Within r2SCAN+rVV10, ruthenium (10$\bar{1}$0) surface, bare before adsorption, with 26.2 × 10¹⁴ O atoms/cm² adsorbed (0.92 nm² cell) (remark: a rebuilt layer, which a real surface needn't reach; r2SCAN+rVV10's magnetism here may be an artefact) is found to have a number of broken back bonds in the cell of 44.
Within r2SCAN+rVV10, aluminum (110) surface, bare before adsorption, with 17.8 × 10¹⁴ O atoms/cm² adsorbed (0.90 nm² cell) (remark: a rebuilt layer, which a real surface needn't reach) is found to have a number of broken back bonds in the cell of 41.
initially pristine wurtzite ZnO(10$\bar{1}$0) with HCl adsorbed at 8.9 nm⁻² (1.34 nm² cell) was studied in r2SCAN+rVV10 (remark: a rebuilt layer, which a real surface needn't reach), where its number of broken back bonds in the cell equals 12.
bare TiN(100) following chlorine adsorption, 8.4 × 10¹⁴ cm⁻² Cl added (0.71 nm² cell) was studied in r2SCAN+rVV10, where its number of broken back bonds in the cell equals 0.0.
Within r2SCAN+rVV10, molybdenum (110) surface, bare before adsorption, with 3.6 × 10¹⁴ H atoms/cm² adsorbed (0.84 nm² cell) is found to have a number of broken back bonds in the cell of 0.0.
Si(100)-(2×1) passivated with one H per dimer atom, in which 3.4 H/nm² have been swapped for F (1.18 nm² cell) was studied in r2SCAN+rVV10, where its number of broken back bonds in the cell equals 0.0.
initially bare Pt(111), after adsorbing 15.0 Br per nm² (0.80 nm² cell) was studied in r2SCAN+rVV10 (remark: a rebuilt layer, which a real surface needn't reach; r2SCAN+rVV10's magnetism here may be an artefact), where its number of broken back bonds in the cell equals 18.
the hydroxyl-covered (111) facet of bixbyite-structured In$_{2}$O$_{3}$ carrying 3.4 bridged OH groups per square nanometer, after taking up 1.1 HCl per square nanometer (1.78 nm² cell) was studied in r2SCAN+rVV10 (remark: a rebuilt layer, which a real surface needn't reach), where its number of broken back bonds in the cell equals 2.
restructured a-Si$_{3}$N$_{4}$ with NH$_{2}$ and NH groups after substituting Cl for 2.6 NH$_{2}$ groups per nm² (1.16 nm² cell) was studied in r2SCAN+rVV10 (remark: one patch of a glass that a learned potential made), where its number of broken back bonds in the cell equals 0.0.
Within r2SCAN+rVV10, initially bare rutile TiO2(110), after replacing 3.5 O per nm² by 2 Br each (1.15 nm² cell) (remark: sensitive to the slab's thickness) is found to have a number of broken back bonds in the cell of 0.0.
bare AlN(10$\bar{1}$0) following fluorine adsorption, 19.4 × 10¹⁴ cm⁻² F added (0.93 nm² cell) was studied in r2SCAN+rVV10 (remark: a rebuilt layer, which a real surface needn't reach), where its number of broken back bonds in the cell equals 21.
Within r2SCAN+rVV10, tungsten (110) surface, bare before adsorption, with 4.7 × 10¹⁴ Cl atoms/cm² adsorbed (0.85 nm² cell) is found to have a number of broken back bonds in the cell of 0.0.